1. cubic Y2O3 (Ia-3), interstitial Al diffusion, path: the lowest for long-range travel, charge +1: PBEsol (remark: not checked against measurements) migration energy ΔEm 0.84 eV
2. Ta5N6 (P63/mcm), Ir migration by the interstitial mechanism: RPBE on r2SCAN geometries (remark: not checked against measurements; may be a little too low, as the path may rely on the cell's periodic images) activation energy for migration within the (001) plane 2.68 eV, upper limit on the migration energy for diffusion in all three dimensions 4.03 eV, highest saddle-point energy along the Ir diffusion path relative to bulk Ir 8.01 eV
3. α-Al2O3 (R-3c), Co migration by the interstitial mechanism, path: the lowest for long-range travel along one line, charge +3: HSE06 (remark: a change of spin could lower the barrier; not checked against measurements) migration energy ΔEm 2.60 eV, pressure derivative of the migration barrier, dE_m/dP 5.8 Å3
4. cubic Sc2O3 (Ia-3), interstitial Ag diffusion, path: the lowest for long-range travel, charge +1: r2SCAN (remark: not checked against measurements) migration energy ΔEm 1.28 eV
5. HfC (Fm-3m), Ru migration by the vacancy mechanism, on Hf's site, paired with a vacancy of Hf: optB86b-vdW on r2SCAN geometries (remark: not checked against measurements; a lower path may be missing; activation energies built on it missed their lab check) activation energy for migration in three dimensions 4.35 eV, E_saddle,max (solute hops) − E_min (solute–vacancy pair) 3.51 eV
6. trigonal Ni2Al3 intermetallic (P-3m1), Nb diffusion via vacancies, substituting for Ni, as a complex with a vacant Ni site: r2SCAN (remark: not checked against measurements; an upper bound; activation energies built on it missed their lab check) activation energy for migration within the (001) plane 2.42 eV, upper limit on the migration energy for diffusion in all three dimensions 2.92 eV, E_saddle,max (solute hops) − E_min (solute–vacancy pair) 2.09 eV
7. rock-salt TaC (Fm-3m), interstitial N diffusion, path: the lowest for long-range travel: r2SCAN (remark: not checked against measurements) migration energy ΔEm 1.05 eV, pressure derivative of the migration barrier, dE_m/dP -1.0 Å3, dE_m/dε for in-plane biaxial strain, (001) plane (ε > 0 in tension) 34 meV/%, strain coefficient of the migration energy under uniaxial tension along [100] 15 meV/%
8. hexagonal Hf (P63/mmc), Mn diffusion via vacancies, substituting for Hf, as a complex with a vacant Hf site: RPBE on r2SCAN geometries (remark: not checked against measurements) activation energy for migration within the (001) plane 0.84 eV, upper limit on the migration energy for diffusion in all three dimensions 0.95 eV, E_saddle,max (solute hops) − E_min (solute–vacancy pair) 0.84 eV, solute–vacancy binding energy (positive = attractive) -0.02 eV
9. sinoite (Si2N2O), interstitial Co diffusion, path: the lowest for long-range travel along one line, charge 0: r2SCAN (remark: not checked against measurements) migration energy ΔEm 0.64 eV
10. cubic RuTi intermetallic (Pm-3m), Sn diffusion via vacancies, substituting for Ti, as a complex with a vacant Ti site: optB86b-vdW on r2SCAN geometries (remark: not checked against measurements; an upper bound; activation energies built on it missed their lab check) activation energy for migration in three dimensions 2.60 eV, E_saddle,max (solute hops) − E_min (solute–vacancy pair) 2.47 eV
11. diffusion of the pair of substitutional As and a vacancy on Si sites along the (101) twin boundary in C54 TiSi2, with a the shortest axis and c the longest: PBEsol (remark: not checked against measurements) diffusion barrier along [010] 1.91 eV, diffusion barrier along [-101] 1.87 eV, lowest activation energy for migration along the boundary minus that in the bulk 1.09 eV, migration barrier in the easiest direction minus the bulk's, plus the segregation energy -0.13 eV
12. hexagonal NbB2 (niobium boride) (P6/mmm), interstitial Ti diffusion: r2SCAN (remark: not checked against measurements; the ideal crystal is unstable in this method) activation energy for migration within the (001) plane 1.15 eV, activation energy for migration in three dimensions 1.47 eV, highest saddle-point energy along the Ti diffusion path relative to bulk Ti 10.46 eV, energy of the true interstitial relative to the lowest-energy configuration, in which it occupies a host site 0.57 eV, Em for the direct interstitial mechanism, solute never residing on a host site 0.62 eV
13. diffusion of the pair of substitutional Mo and a vacancy on Si sites in bulk MnP-type NiSi: PBEsol (remark: not checked against measurements) activation barrier for migration 1.37 eV
14. tetragonal TiTaN2 (titanium tantalum nitride) (I41/amd), interstitial Si diffusion, ordered phase of the alloy: PBEsol on r2SCAN geometries (remark: not checked against measurements; sensitive to the numerical settings) diffusion barrier along [100] 1.14 eV, activation energy for migration in three dimensions 1.62 eV, highest saddle-point energy along the Si diffusion path relative to bulk Si 9.63 eV, Em for the direct interstitial mechanism, solute never residing on a host site 1.14 eV
15. hexagonal TiB2 (titanium boride) (P6/mmm), Cd diffusion via vacancies, substituting for Ti, as a complex with a vacant Ti site: PBEsol on r2SCAN geometries (remark: not checked against measurements; activation energies built on it missed their lab check) activation energy for migration within the (001) plane 5.56 eV, upper limit on the migration energy for diffusion in all three dimensions 8.86 eV, E_saddle,max (solute hops) − E_min (solute–vacancy pair) 1.18 eV
16. hexagonal TaN (tantalum nitride) (P-6m2), Rh diffusion via vacancies, substituting for N, as a complex with a vacant N site: r2SCAN (remark: not checked against measurements; activation energies built on it missed their lab check) activation energy for migration within the (001) plane 4.24 eV, upper limit on the migration energy for diffusion in all three dimensions 4.80 eV, E_saddle,max (solute hops) − E_min (solute–vacancy pair) 4.24 eV
17. MoSi2 (I4/mmm), Ga migration by the vacancy mechanism, on Si's site, paired with a vacancy of Si: PBEsol on r2SCAN geometries (remark: not checked against measurements; activation energies built on it missed their lab check) activation energy for migration within the (001) plane 0.62 eV, upper limit on the migration energy for diffusion in all three dimensions 1.35 eV, E_saddle,max (solute hops) − E_min (solute–vacancy pair) 0.36 eV
18. hexagonal NbSi2 (niobium silicide) (P6222), Be diffusion via vacancies, substituting for Si, as a complex with a vacant Si site: RPBE on r2SCAN geometries (remark: not checked against measurements; activation energies built on it missed their lab check) activation energy for migration within the (001) plane 0.83 eV, upper limit on the migration energy for diffusion in all three dimensions 1.03 eV, E_saddle,max (solute hops) − E_min (solute–vacancy pair) 0.83 eV
19. orthorhombic RhSi (rhodium silicide) (Pnma), Sc diffusion via vacancies, at a Rh lattice site with a paired Rh vacancy, cell axes ordered b < a < c: r2SCAN (remark: not checked against measurements; an upper bound; activation energies built on it missed their lab check) diffusion barrier along [010] 3.12 eV, upper-bound migration barrier for diffusion in the (001) plane 3.19 eV, upper limit on the migration energy for diffusion in all three dimensions 3.46 eV, E_saddle,max (solute hops) − E_min (solute–vacancy pair) 1.69 eV
20. Ni3Si (Pm-3m), Hf migration by the vacancy mechanism, starting from Hf on Ni's site and a vacancy of Ni, whose lowest pair has Hf moved to Si's site: PBEsol on r2SCAN geometries (remark: not checked against measurements; an upper bound; activation energies built on it missed their lab check) activation energy for migration in three dimensions 1.31 eV, E_saddle,max (solute hops) − E_min (solute–vacancy pair) 0.14 eV
21. diffusion of the interstitial H along the Σ5 (310)[001] symmetric tilt grain boundary in fluorite NiSi2: r2SCAN (remark: not checked against measurements) diffusion barrier along [001] 0.74 eV, diffusion barrier along [1-30] 0.71 eV, lowest activation energy for migration along the boundary minus that in the bulk 0.44 eV, migration barrier in the easiest direction minus the bulk's, plus the segregation energy -0.82 eV
22. hexagonal TaSi2 (tantalum silicide) (P6222), Zr diffusion via vacancies, substituting for Ta, as a complex with a vacant Ta site: RPBE on r2SCAN geometries (remark: not checked against measurements; an upper bound; activation energies built on it missed their lab check) diffusion barrier along [001] 5.38 eV, upper limit on the migration energy for diffusion in all three dimensions 5.42 eV, E_saddle,max (solute hops) − E_min (solute–vacancy pair) 4.48 eV
23. hexagonal NbN (niobium nitride) (P-6m2), Os diffusion via vacancies, substituting for Nb, as a complex with a vacant Nb site: r2SCAN (remark: not checked against measurements; activation energies built on it missed their lab check) activation energy for migration within the (001) plane 3.46 eV, upper limit on the migration energy for diffusion in all three dimensions 4.25 eV, E_saddle,max (solute hops) − E_min (solute–vacancy pair) 3.39 eV
24. cubic IrAl intermetallic (Pm-3m), Cu diffusion via vacancies, substituting for Ir, as a complex with a vacant Ir site: optB86b-vdW on r2SCAN geometries (remark: not checked against measurements; an upper bound; activation energies built on it missed their lab check) activation energy for migration in three dimensions 4.21 eV, E_saddle,max (solute hops) − E_min (solute–vacancy pair) 1.64 eV